Simulation summary

BaLu2Hf4S12 (barium lutetium hafnium sulfide) (No. 2) was studied in r²SCAN+rVV10, where its formation energy of a surface S vacancy equals 4.54 eV.